DFT results

With rev-vdW-DF2, we obtain for single Nb adatom on a free-standing pristine 1H-NbS2 monolayer (in its adsorbed configuration) (remark: the same calculation in r2SCAN+rVV10 missed its lab check) an absolute out-of-plane displacement from the sheet mid-plane of 2.28 Å.
With hybrid DFT (HSE06), we obtain for Li/Si co-substituted wurtzite GaN with cation-site fractions of 2.08% Li and 4.17% Si (zero pressure, one Ga45Si2LiN48 SQS, single-domain state) (remark: not checked against measurements) a piezoelectric tensor element e33 of 0.78 C m⁻², a piezoelectric tensor element e31 of -0.42 C m⁻², a piezoelectric tensor element e15 of -0.29 C m⁻² and a piezoelectric stress constant e31,f of a clamped thin film of -0.60 C m⁻².
Calculations on the etch step (*Si)2(*SiF)GeF + F2(g) → (*Si)2GeF2 + *SiF2 (F2 breaking the Ge-Si dimer bond) on Si0.5Ge0.5(100)-(2×1) surface, each dimer atom capped by one F (bonded neighbors of one Ge in the initial state: F (1.74 Å), Si (2.40 Å), Si (2.41 Å), Si (2.46 Å), lateral cell area 1.22 nm²) with ωB97M-V//r²SCAN+rVV10 (remark: not checked against measurements; one random arrangement of the alloy) yield a reaction energy from the separated reactants to the product of -7.79 eV.
With r²SCAN+rVV10, we obtain for the reaction H(g) → H(surface) on clean AlN(10-10) surface after uptake of 8.6 H atoms/nm² (periodic surface cell, 0.93 nm² in area) (remark: not checked against measurements) a mean energy of reaction for building up this coverage from zero of -3.23 eV.
With DFT-PBEsol, we obtain for the band of the bend of OH bonded to two Hf and Mo (the lower in wavenumber of 2 such; one mode per cell) at the reacting site after the step Mo(CO)6 → Mo(CO)5* + CO on hydroxylated m-HfO2(-111) with 2.3 terminal and 2.3 bridging OH groups per nm² (computational cell 1.3 nm² in area) (remark: not checked against measurements; the product may have lower forms) an infrared intensity I_⊥ (per cell, field perpendicular to the surface plane) of 2.3 km/mol.
With DFT (r2SCAN), we obtain for hexagonal B2LaRu3 [P6/mmm] (crystal structure from r2SCAN) a specific Sharvin conductance, (0001) plane of 0.751 ×10¹⁵ S/m², a specific Sharvin conductance, (10-10) plane of 0.631 ×10¹⁵ S/m², a specific Sharvin conductance, (11-20) plane of 0.629 ×10¹⁵ S/m² and a specific Sharvin conductance, (10-11) plane of 0.762 ×10¹⁵ S/m².
Calculations on the reaction SnF(OH)(g) → Sn(OH)(g) + F(g) with PBE0-D3(BJ)//ωB97X-D3(BJ) (remark: not checked against measurements) yield a bond dissociation energy D_0 of 5.19 eV.
With DFT (LDA), we obtain for wurtzite AlN with Zn on 12.5% of the cation sites and Mo on 4.17% of the cation sites (stress-free, one quasi-random Al40Zn6Mo2N48 cell) (remark: the gap is narrow, which makes responses unsure) a static relative permittivity ε_r normal to c at constant strain of 9.82 and a static dielectric constant along c at fixed strain of 12.54.
With a collision-limit estimate on ωB97M(2)//PBE0-D3(BJ), we obtain for the gas-phase reaction [B(OH)3]2 → 2 B(OH)3 (remark: not checked against measurements; the dimer is a loose pair) a maximum possible log10 k∞ at 200 °C, k∞ in s⁻¹ of 13.0.
With HSE06 on r²SCAN geometries, we obtain for ZnO:H (P63mc, [H] = 1.2×10²¹ cm⁻³, 2.78% of O sites) (ordered neutral dopants, r2SCAN lattice parameters of the pristine host, site symmetry 3m, spin-orbit coupling neglected) (remark: this method missed its lab check; another form is close in energy, and other methods may prefer it) a computed host band gap change from the same number of free electrons alone (jellium countercharge, no dopant atoms) of -0.136 eV, an absorption-edge upshift ΔE (undoped host + jellium, same electron concentration n) of 1.223 eV, an electron optical effective mass (undoped host, same electron concentration, jellium background) of 0.437 m_e and an unscreened plasma energy E_p of the undoped host with an equal conduction-electron density on a uniform positive background of 1.93 eV.
Calculations on C2H6* dissociation to 2 CH3* on the Al termination of RuAl(100) with harmonic transition-state theory on rev-vdW-DF2 (remark: this method missed its lab check on barriers) yield a log10(k_1/s⁻¹), forward step, T = 200 °C of -11.8, a log10(k_1/s⁻¹), forward step, T = 300 °C of -7.4, a log10(k_1/s⁻¹), forward step, T = 400 °C of -4.3, a 300 °C reverse rate constant per site at unit coverages, log10(k/s⁻¹) of -10.7 and a log10 of the reactive uptake coefficient per gas-surface collision at T = 300 °C of -19.5.
With rev-vdW-DF2, we obtain for the reaction H2* → 2 H* on N-terminated ε-TaN(10-11) (remark: this method missed its lab check; it probably has a faster way to split; no saddle, as the path falls straight to the products; a reactant or product has no intact minimum) a highest energy on the proposed pathway, relative to the vapour-phase reactant of -0.58 eV.
Calculations on monoclinic (P21/c) ZrO2 with La on 12.5% and Ce on 6.25% of cation sites and compensating vacancies on 3.12% of O sites (relaxed lattice parameters and positions (zero stress), one Zr26La4Ce2O62 SQS, no configurational averaging) with r²SCAN+rVV10 yield a mean static relative permittivity at constant strain of 22.1, a lowest eigenvalue of the clamped static dielectric tensor of 19.0, a middle eigenvalue of the static dielectric tensor at fixed strain of 22.5 and a greatest principal value of the static relative permittivity tensor at zero strain change of 24.7.
With r²SCAN+rVV10//rev-vdW-DF2, we obtain for the reaction C2H6* → 2 CH3* on Ni-terminated δ-Ni2Si(100) (axes b < a < c) (remark: not checked against measurements) a ΔE of reaction with adsorbates at infinite separation of 0.07 eV.
With ωB97M-V//ωB97X-D3(BJ), we obtain for the gas-phase dissociation ZnMe(iPr)⁺ → Zn(iPr)⁺ + CH3 (remark: not checked against measurements) a 0 K dissociation energy of 1.76 eV.
Calculations on a Ga atom (bonded to 4 O; 3.52 Å from the defect) at an O vacancy (charge 0; the missing O was bonded to 2 In, 1 Ga and 1 Zn; nearest metals Ga at 1.8 Å, In at 2.1 Å, In at 2.1 Å, Zn at 2.5 Å and Ga at 3.5 Å) in amorphous In-Ga-Zn-O (In:Ga:Zn = 5:1:3) with HSE06 on r²SCAN geometries (remark: such values missed their lab check; a learned potential made the glass) yield a ⁷¹Ga C_Q of 8.5 MHz.